First-principles data

| Formula | Symmetry | System | Method | Remark | Result | experiment |
|---|---|---|---|---|---|---|
| BaSrCa2Bi2O | I4mm | on the lattice of BaSrCa2Sb2O | PBEsol | - | calculated E_gap 0.41 eV | - |
| Ni3Li | No. 25 | - | LDA | - | E_form 0.00 eV per atom | - |
| VTiSi4 | F222 | - | r2SCAN | - | longest center-to-vertex distance in the V coordination polyhedron 2.733 angstrom | - |
| Co4Cu3Al | No. 8 | - | EAM (force field) | - | bulk modulus B0 110 GPa | - |
| Nb2VMo | No. 123 | - | vdW-DF3-opt1 | - | V/N 15.9 Å3/atom | - |
| Re3Cr2 | P4/mmm | - | mBEEF | - | calculated E_gap 0.00 eV | - |
| Sr2MnGe2OS6 | P-421m | spins ferromagnetic | r2SCAN+rVV10 | - | E_form -1.54 eV per atom | - |
| Sc2NbB6 | No. 191 | +3.6% shear strain between [11-20] and [1-100] | LDA | - | calculated E_gap 0.00 eV | - |
| wurtzite aluminum arsenide | - | +2% uniaxial strain along [0001], other dimensions held | rSCAN | - | calculated E_gap 1.96 eV | unstrained AlAs (F-43m): band gap = 2.16 eV (298 K) |
| HfTa6P4 | No. 187 | - | vdW-DF3-opt1 | - | calculated E_gap 0.00 eV | - |
| Tl2AlF6 | No. 12 | - | PBEsol | - | Debye temperature derived from elastic moduli 203.3 K | - |
| PtS2F2 | C2/m | at 1.5 GPa | HSE06 | - | density of states within about 0.2 eV of the Fermi energy 0.232 states/eV per atom | - |
| 6R-TaS2 | R3m | - | r2SCAN+D3(BJ) | - | a-axis length 3.342 angstrom; c 35.72 angstrom; crystal density 7.070 g/cm³; mean nearest-neighbor separation 2.464 angstrom; shortest S–X distance (X in the first shell) 2.459 angstrom; longest center-to-vertex distance in the S coordination polyhedron 2.472 angstrom | a = 3.34 Å (6R); TaS2 (trigonal): density = 7.1 g/cm³ (powder, pyknometric) |
| Ba2PbTiO6 | No. 225 | +3% biaxial strain in the (001) plane, other dimensions held | PBEsol | doubtful | static dielectric constant 208.3 | - |
| Cd2PbO4 | No. 55 | - | PBEsol | - | bulk modulus B0 131 GPa | - |
| Mn5Co6Al | No. 65 | - | BEEF-vdW | doubtful: it includes the strain energy of another functional's geometry | E_form -0.14 eV per atom | - |
| Hf2Ir2Zn | No. 127 | - | r2SCAN | - | a-axis length 7.592 angstrom; c 3.111 angstrom; crystal density 14.94 g/cm³; mean nearest-neighbor separation 2.726 angstrom | - |
| NbMoW5 | No. 8 | +3% biaxial strain in the (001) plane | r2SCAN | - | V/N 16.7 Å3/atom | - |
| NiCo3Al4 | P4/mmm | - | optB88-vdW | - | V/N 11.8 Å3/atom | - |
| MgHgCdS3 | No. 156 | - | PBEsol | without LO-TO splitting | top zone-centre optical mode 346 cm-1 | - |
| Cd5HgS3Se3 | No. 156 | - | PBEsol | doubtful: the gap is so narrow that the bands may be inverted | electron effective mass m* 0.05 m_e | - |
| SiNH6F | No. 160 | - | HSE06+D3 | doubtful: two programs disagree under rev-vdW-DF2 | c 15.45 angstrom; shortest H–X distance (X in the first shell) 1.052 angstrom | - |
| Hf2ZrTi3Sn3 | No. 38 | - | optB88-vdW | - | E_form -0.26 eV per atom | - |
| VNbO4 | No. 113 | - | r2SCAN | - | largest single-site spin moment (m_max) 1.799 Bohr magnetons | - |